First-principles data

formula	space group	method	density [g/cm³]	cohesive energy Ec [eV per atom]	total DOS at the Fermi energy [per eV per atom]
As3KRh4	P4/mmm	r2SCAN	7.42	4.50	0.51